Computed values

RhPt3 (I4/mmm), (100) surface, 3.9 Å film by WC (remark: doubtful: it includes the strain energy of another functional's geometry) → surface energy 2.50 J/m2
SnGeSSe (Pmmn), (100) surface, 9.9 Å film by PET-OMat-S (machine-learned potential) → surface energy 0.40 J/m2
TaO2 (P21/c), (010) surface, 9.6 Å film by MACE-MPA-0 (machine-learned potential) → surface energy 1.11 J/m2
InPd₄Sc₂Y (R-3m), (10-10) surface plane, 5.4 Å slab by GGA-PBEsol → surface energy 1.35 J/m2
Cu2CdSiS2Se2 (Fmm2), (110) surface, 5.5 Å film by HISS (remark: doubtful: it includes the strain energy of another functional's geometry) → surface energy 0.45 J/m2
AgY₄La (P4/mmm), (101) surface plane, 10.4 Å slab by r²SCAN+SOC → surface energy 1.08 J/m2
ordered Mg₀.₇₅Zn₀.₂₅Au (P4/mmm), (110) surface plane, 9.2 Å slab by PET-OMAD-S (machine-learned potential) → surface energy 0.86 J/m2
BiCuBaAs (P4/nmm), (100) surface plane, 10.9 Å slab by r²SCAN (remark: doubtful: it includes the strain energy of another functional's geometry) → surface energy 0.58 J/m2